Calculated properties

SrGeN$_{2}$ (Pbca)
functional: DFT-HSE06
theoretical bandgap energy: 3.87 eV